Computed values

compound & space group & method & largest spin moment within a sphere [μB] \\
\hline
Fe2AlGe & Fm-3m & DFT-r2SCAN & 1.16 \\